DFT results

indium phosphide (InP), P-on-In antisite, charge +1, spin 1/2, about C3v symmetry, nucleus: P with 3 In at 2.56 to 2.57 Å and 1 P at 2.61 Å, with the most spin | DD-PBE0 on HSE06 geometries (remark: its structure isn't quite that of the measured centre) | atomic spin population (Voronoi partitioning): 0.331 electrons
Si–H bond of Si(GeH3)3–H, a SiGe cluster model, cleaved by water with H3PO4 assisting, in water, reactants plus 3 explicit H2O, etchant conc. 1 M, direct non-adduct route | ωB97M-V/SMD//B3LYP-D4 (remark: this method missed its lab check) | electronic energy of the reactant complex relative to the isolated reactants: -29.7 kJ/mol | apparent electronic barrier ΔE‡ from the separated reactants, Si-O forms, Si-H breaks and 4 H transfers: 93.5 kJ/mol | product complex (PC) electronic energy relative to infinitely separated reactants: -45.4 kJ/mol
the aqueous oxidation of the Si-Si bond of SiF-Si at a corner of a ten-atom cage cut from silicon and capped with H, as on a (111) face (a cluster model of silicon) by H2O2 with F⁻, 3 further explicit waters, etchant at 1 mol/L, its parts already together, multistep oxidation | ωB97M-V/C-PCM//B3LYP-D4 (remark: this method missed its lab check; the change with temperature is unreliable) | decadic logarithm of the Eyring–Polanyi rate per bond in s⁻¹ at 80 °C with the pre-formed etchant complex at 1 mol dm⁻³: 0.6
amorphous In-Ga-Zn oxide (In:Ga:Zn = 1:4:1), Ga atom (bonded to 4 O at 1.84 to 1.89 Å) (the higher in coupling of 2 such), defect-free, quenched sample 3 | HSE06 on r2SCAN geometries (remark: such values missed their lab check; a learned potential made the glass) | ⁷¹Ga quadrupole coupling C_Q (eQV_zz/h): 13.7 MHz
adsorbed SiH2I2 on a bare β-Si3N4 (0001) surface, molecular adsorption, coverage 0.67 nm⁻² | rev-vdW-DF2//r2SCAN+rVV10 (remark: not checked against measurements; the surface is metastable, as it has a lower form; at best metastable, as a reacted form is lower in r2SCAN+rVV10) | energy of adsorption, negative when adsorption is favorable: -1.39 eV
metal-insulator-metal structure with Mo(110) electrodes and an amorphous Al2O3 dielectric, mean line of the regular Al atoms 3 to 5.5 Å from the metal in the amorphous Al2O3 in a stack | r2SCAN ΔSCF (remark: one small model of the interface; the stack has a lower, rebuilt form; the oxide's binding energies are probably too high) | Al 2p CEBE (zero at EF, scale calibrated to one measured line): 75.29 eV
a-In-Ge-O (In:Ge = 5:1) containing an H_i defect, sample #2, 155 atoms | HSE06 + transition-state theory with r2SCAN prefactors (remark: a learned potential made the glass; the activation energy is too high, to judge by measurements on In-Ga-Zn oxides; corrected for the glass's own relaxation) | activation energy for defect diffusion (charge +1, 100–400 °C): 1.31 eV | log10 D0 (cm²/s), q = +1, 100–400 °C: -2.0
diffusion of the pair of substitutional Sn and a vacancy on Al sites along the (112)[1-10] symmetric tilt grain boundary in θ-CuAl2 | r2SCAN meta-GGA (remark: not checked against measurements; a lower path may exist) | activation energy for migration along [1-10]: 1.53 eV | activation energy for migration along [11-1]: 1.53 eV | minimum migration barrier over directions, relative to the bulk value: 0.73 eV | migration barrier in the easiest direction minus the bulk's, plus the segregation energy: -0.43 eV
CCCHCHO(ads) → CCCHCO(ads) + H(ads) on the Rh(100) surface | optB88-vdW//rev-vdW-DF2 (remark: not checked against measurements) | ΔrE for separately adsorbed species: 0.06 eV
alpha-aluminum oxide (R-3c), Zn–Cl defect pair (Zn_{Al}–Cl_{O}), charge +1, spin 1/2, about C1 symmetry, nucleus: Al with 6 O at 1.85 to 1.96 Å, 1.96 Å from the atom with the most spin | PBEsol on HSE06 geometries (remark: the isotropic part lacks core polarization) | isotropic component of the aluminum-27 hyperfine interaction: -12.5 MHz | axial part b of the aluminum-27 hyperfine interaction (A∥ = A_iso + 2b): 0.68 MHz
SiO2/GaN(1-100), Ga atom (bonded to 1 O at 1.84 Å and 2 N at 1.85 Å; 2.0 Å from the defect's centre; 1.1 Å into the GaN from the interface) at an N vacancy (charge +3; 0.6 Å into the GaN from the interface) in a stack | r2SCAN ΔSCF on HSE06 geometries (remark: atoms' shifts narrowly missed their lab check; one small model of the interface; includes a wider rearrangement of the stack; atoms move off their sites; not converged with the cell's size) | Ga 2p XPS peak shift towards higher binding energy from the mean peak position inside defect-free GaN: 2.06 eV
the reaction CoCp2(g) + 20/3 O3(g) → Co(s) + 10 CO2(g) + 5 H2(g) | ωB97M-V with measured sublimation enthalpies (remark: this method missed its lab check) | reaction enthalpy at 298 K: -55.83 eV
ordered Hf0.5Zr0.5O2 (Pc), W substituting for Hf, polar orthorhombic phase, Hf and Zr in alternate (001) planes, charge +1, spin 1/2, about C1 symmetry, nucleus: O with 1 W at 2.00 Å, 2 Zr at 2.16 to 2.27 Å and 1 Hf at 2.37 Å, 2.0 Å from the atom with the most spin | r2SCAN on HSE06 geometries (remark: in a test radical the isotropic part was over 25% off the all-electron value) | ¹⁷O Fermi contact term: -0.95 MHz | anisotropic ¹⁷O hyperfine coupling constant b (A∥ = a + 2b): -3.86 MHz
NiAl(110) with 1.1 Br per square nanometre adsorbed on its terrace, etch step *Ni + *Br → NiBr(g) (the Ni is an adatom, and takes Br from the terrace), 0.92 nm² surface cell | r2SCAN+rVV10 (remark: not checked against measurements; another form of the site takes a further ligand with no barrier) | energy of reaction to the adsorbed products, desorption energy not included: -0.34 eV
adsorbed SiH3CH3 on Si-terminated NbSi2(10-12) carrying 9.1 pre-adsorbed Cl per nm², surface cell area 1.53 nm² | optB88-vdW//rev-vdW-DF2 (remark: the layer has a lower arrangement that the search missed; the search may have missed a lower arrangement of the layer; may include a further rebuilding of the surface; a rough estimate, and no saddle) | E_barrier for adlayer penetration, from the gas phase: 0.74 eV
beta-gallium(III) oxide, Li–Hf defect pair (Li_{Ga}–Hf_{Ga}), q = 0, S = 1/2, 6-fold and 6-fold coordinated Ga sites with mean O–Ga distances of 2.00 and 2.00 Å, approximate C1 symmetry | r2SCAN on HSE06 geometries | integrated spin density summed over all Ga sites: -0.02 electrons | integrated spin density summed over all Hf sites: 0.00 electrons | integrated spin density summed over all Li sites: 0.00 electrons | integrated spin density summed over all O sites: 1.02 electrons